LDA run on MgYPdCu [F-43m] finished: bulk modulus = 98 GPa
PBEsol run on Ba2CaRuSe6 [I4/m] finished: bulk modulus = 54 GPa